Q: What does GGA-PBEsol give for SrLa2AlC (space group P4/mmm)?
A: The c-axis resistivity–mean free path product is 17.54 10⁻¹⁶ Ω m².

Q: What does SOGGA give for ScIn2N3 (space group P-3m1)?
A: The elastic stiffness coefficient c13 is 104.1 GPa, the elastic stiffness coefficient c33 is 357.5 GPa, the elastic stiffness coefficient c44 is 95.14 GPa, the polycrystalline Poisson's ratio ν (Hill average) is 0.257, the longitudinal wave velocity of the polycrystalline aggregate is 6.864 km/s and the polycrystalline transverse sound velocity is 3.926 km/s.

Q: What does LDA give for sellaite (magnesium difluoride) (+1.5% shear strain between [001] and [110])?
A: The elastic strain energy is 0.439 meV atom⁻¹ and the shear stress is 0.824 GPa.

Q: What does r²SCAN give for Cu1 P3 Pb2 (space group Imm2)?
A: The B_0 is 62 GPa.